Cs₂O (cesium monoxide) in Pnnm, #58 by r²SCAN => net magnetic moment 0.0 μB/atom
Cu₇Pt in Fm3̄m, #225 by r²SCAN => net magnetic moment 0.0 μB/atom
ordered Hg₀.₇₅Zn₀.₂₅F in R3̄, #148 by r²SCAN+rVV10 => net magnetic moment 0.0 μB/atom
Nb₆Mg₃O₁₁ in P3̄m1, #164 by r²SCAN => net magnetic moment 0.0 μB/atom
ThSiS₄ in P2₁/c, #14 by PBEsol => net magnetic moment 0.0 μB/atom
NiPt4 in C2/m by r²SCAN => net magnetic moment 0.0 μB/atom
Ni3Au6In17Ga in P31m by r²SCAN => net magnetic moment 0.0 μB/atom
MoZrSc₂N₄ in P2/c, #13 by r²SCAN => net magnetic moment 0.0 μB/atom
CaSrBN₂F in Pnma, #62 by r²SCAN => net magnetic moment 0.0 μB/atom
Zn₁₆Si₁₆N₃₁H in P1, #1 by r²SCANh => net magnetic moment 0.0 μB/atom
TlVCl3 in P63/mmc by r²SCAN+rVV10 => net magnetic moment 0.0 μB/atom
In₁₅Ag₄₈P in P6̄m2, #187 by r²SCAN => net magnetic moment 0.0 μB/atom
zb-manganese monoarsenide by r²SCAN => net magnetic moment 2.0 μB/atom; vs expt.: MnAs (NiAs type, P63/mmc): saturation moment per atom 1.7 μB
Y3GaC in Pnma by r²SCAN => net magnetic moment 0.0 μB/atom
TiGa₅ZnN₇ in Cm, #8 by r²SCAN => net magnetic moment 0.0 μB/atom
CaO (calcia) in P6₃/mmc, #194 by r²SCAN => net magnetic moment 0.0 μB/atom